Calculations on an H atom (neighbours Ga at 1.89 Å (which has 4 O), Ga at 1.97 Å (4 O), In at 1.99 Å (5 O); nearest O at 2.42 and 2.46 Å) at interstitial H (charge -1; as H on metal; nearest metals Ga at 1.9 Å, Ga at 2.0 Å, In at 2.0 Å, Zn at 2.6 Å and In at 3.3 Å) in amorphous In-Ga-Zn oxide (In:Ga:Zn = 2:3:1) with HSE06 on r²SCAN geometries (remark: such values missed their lab check, which had only other elements; a learned potential made the glass; usually not the lowest form at this charge) yield a ²H C_Q of -0.038 MHz and a ηQ of 0.68.